Simulation summary

At the r2SCAN level, Ti2FeNi9 [P4/mmm] shows a field gradient Vzz (Ti) of 0.13 ×10²¹ V/m², a field gradient's asymmetry (Ti) of 0.00, a quadrupole coupling size (Ti) of 0.782 MHz, a highest NQR line (Ti) of 0.168 MHz, a field gradient Vzz (Fe) of -0.28 ×10²¹ V/m² and a field gradient's asymmetry (Fe) of 0.00.

At the r2SCAN+rVV10 level, Sr4P3 [I-43d, cubic] shows a field gradient Vzz (Sr) of -2.77 ×10²¹ V/m², a field gradient's asymmetry (Sr) of 0.00, a quadrupole coupling size (Sr) of 20.4 MHz, a highest NQR line (Sr) of 3.40 MHz, a field gradient Vzz (P) of 1.63 ×10²¹ V/m² and a field gradient's asymmetry (P) of 0.00.

At the r2SCAN+U level, CaLaMnFeO6 [Pc] shows a field gradient Vzz (Fe) of 0.27 ×10²¹ V/m² and a field gradient's asymmetry (Fe) of 0.98.

According to r2SCAN, ZnSc6P2Se3 [C2/m, monoclinic] has a field gradient Vzz (Zn) of 3.62 ×10²¹ V/m², a field gradient's asymmetry (Zn) of 0.89, a quadrupole coupling size (Zn) of 10.7 MHz, a highest NQR line (Zn) of 2.88 MHz, a field gradient Vzz (P) of 0.22 ×10²¹ V/m² and a field gradient's asymmetry (P) of 0.76.

According to r2SCAN, Ag3HfSc4 [P4/mmm, tetragonal] has a field gradient Vzz (Hf) of 9.26 ×10²¹ V/m², a field gradient's asymmetry (Hf) of 0.00, a quadrupole coupling size (Hf) of 754 MHz and a highest NQR line (Hf) of 162 MHz.

At the r2SCAN+rVV10 level, KCmCl4 [P-1, triclinic] shows a field gradient Vzz (K) of -0.72 ×10²¹ V/m², a field gradient's asymmetry (K) of 0.79, a quadrupole coupling size (K) of 1.04 MHz and a highest NQR line (K) of 0.573 MHz.

According to r2SCAN+U+rVV10, Mo6AgBr13 [P-1, triclinic] has a field gradient Vzz (Ag) of 6.50 ×10²¹ V/m² and a field gradient's asymmetry (Ag) of 0.57.

At the r2SCAN level, Yb2BaSi3O10 [P21/m, monoclinic] shows a field gradient Vzz (Ba) of 10.5 ×10²¹ V/m², a field gradient's asymmetry (Ba) of 0.33, a quadrupole coupling size (Ba) of 60.1 MHz and a highest NQR line (Ba) of 30.6 MHz.

According to r2SCAN, Ga3RhTi12 [P4/mmm, tetragonal] has a field gradient Vzz (Rh) of -5.72 ×10²¹ V/m² and a field gradient's asymmetry (Rh) of 0.00.

According to r2SCAN, Fe3Tl2S4 [Ibam, orthorhombic] has a field gradient Vzz (Tl) of -1.47 ×10²¹ V/m², a field gradient's asymmetry (Tl) of 0.97, a field gradient Vzz (S) of -2.46 ×10²¹ V/m², a field gradient's asymmetry (S) of 0.43, a quadrupole coupling size (S) of 4.12 MHz and a highest NQR line (S) of 2.12 MHz.

At the r2SCAN+rVV10 level, RbGeSbTe3 [P21/m, monoclinic] shows a field gradient Vzz (Rb) of -2.33 ×10²¹ V/m², a field gradient's asymmetry (Rb) of 0.70, a quadrupole coupling size (Rb) of 7.54 MHz, a highest NQR line (Rb) of 4.07 MHz, a field gradient Vzz (Ge) of -6.84 ×10²¹ V/m² and a field gradient's asymmetry (Ge) of 0.21.

According to r2SCAN, RhCoFe [I4mm, tetragonal] has a field gradient Vzz (Rh) of 2.21 ×10²¹ V/m² and a field gradient's asymmetry (Rh) of 0.00.

According to r2SCAN+U, CuAg2LaF8 [P-1, triclinic] has a field gradient Vzz (Ag) of 9.12 ×10²¹ V/m², a field gradient's asymmetry (Ag) of 0.22, a field gradient Vzz (La) of 5.77 ×10²¹ V/m², a field gradient's asymmetry (La) of 0.82, a quadrupole coupling size (La) of 28.8 MHz and a highest NQR line (La) of 5.72 MHz.

According to r2SCAN, CrYO4F [C2/m, monoclinic] has a field gradient Vzz (Y) of -4.41 ×10²¹ V/m², a field gradient's asymmetry (Y) of 0.37, a field gradient Vzz (Cr) of 3.26 ×10²¹ V/m², a field gradient's asymmetry (Cr) of 0.70, a quadrupole coupling size (Cr) of 11.8 MHz and a highest NQR line (Cr) of 6.37 MHz.

At the r2SCAN level, AlMoCo2 [P4/mmm, tetragonal] shows a field gradient Vzz (Co) of 0.89 ×10²¹ V/m², a field gradient's asymmetry (Co) of 0.00, a quadrupole coupling size (Co) of 9.05 MHz, a highest NQR line (Co) of 1.94 MHz, a field gradient Vzz (Mo) of 2.79 ×10²¹ V/m² and a field gradient's asymmetry (Mo) of 0.00.

At the r2SCAN+rVV10 level, BeTlKCl4 [P21/m, monoclinic] shows a field gradient Vzz (Be) of 0.06 ×10²¹ V/m², a field gradient's asymmetry (Be) of 0.30, a quadrupole coupling size (Be) of 0.077 MHz and a highest NQR line (Be) of 0.039 MHz.

At the r2SCAN+rVV10 level, SnLi2K2Te4 [Fmm2, orthorhombic] shows a field gradient Vzz (K) of 1.34 ×10²¹ V/m², a field gradient's asymmetry (K) of 0.40, a quadrupole coupling size (K) of 1.95 MHz, a highest NQR line (K) of 0.999 MHz, a field gradient Vzz (Li) of -0.037 ×10²¹ V/m² and a field gradient's asymmetry (Li) of 0.77.

At the r2SCAN level, NiFeTa4 [P4/mcc, tetragonal] shows a field gradient Vzz (Ni) of 3.52 ×10²¹ V/m², a field gradient's asymmetry (Ni) of 0.00, a quadrupole coupling size (Ni) of 13.8 MHz and a highest NQR line (Ni) of 6.89 MHz.

At the r2SCAN level, In2Cu2PdNiTi2 [P-4m2, tetragonal] shows a field gradient Vzz (Ti) of 0.26 ×10²¹ V/m², a field gradient's asymmetry (Ti) of 0.87, a quadrupole coupling size (Ti) of 1.57 MHz, a highest NQR line (Ti) of 0.308 MHz, a field gradient Vzz (Ni) of 0.13 ×10²¹ V/m² and a field gradient's asymmetry (Ni) of 0.00.

According to r2SCAN+rVV10, C9H8MgN2O6 [Cc, monoclinic] has a field gradient Vzz (Mg) of 0.56 ×10²¹ V/m², a field gradient's asymmetry (Mg) of 0.39, a quadrupole coupling size (Mg) of 2.68 MHz and a highest NQR line (Mg) of 0.780 MHz.

At the r2SCAN+rVV10 level, Bi4GeSe7 [P-3m1, trigonal] shows a field gradient Vzz (Ge) of 0.32 ×10²¹ V/m², a field gradient's asymmetry (Ge) of 0.00, a quadrupole coupling size (Ge) of 1.53 MHz and a highest NQR line (Ge) of 0.254 MHz.

At the r2SCAN+rVV10 level, TlLiRbI3 [P21/m, monoclinic] shows a field gradient Vzz (Rb) of 1.63 ×10²¹ V/m², a field gradient's asymmetry (Rb) of 0.34, a quadrupole coupling size (Rb) of 5.25 MHz, a highest NQR line (Rb) of 2.67 MHz, a field gradient Vzz (Li) of -0.034 ×10²¹ V/m² and a field gradient's asymmetry (Li) of 0.86.

At the r2SCAN+rVV10 level, C12H8MoN2O4Zn [P21/m] shows a field gradient Vzz (Zn) of -2.91 ×10²¹ V/m², a field gradient's asymmetry (Zn) of 0.15, a quadrupole coupling size (Zn) of 8.58 MHz, a highest NQR line (Zn) of 2.56 MHz, a field gradient Vzz (Mo) of 0.84 ×10²¹ V/m² and a field gradient's asymmetry (Mo) of 0.77.

According to r2SCAN+rVV10, KRbAsH [Cm, monoclinic] has a field gradient Vzz (H) of 1.53 ×10²¹ V/m², a field gradient's asymmetry (H) of 0.11, a quadrupole coupling size (H) of 0.106 MHz and a highest NQR line (H) of 0.082 MHz.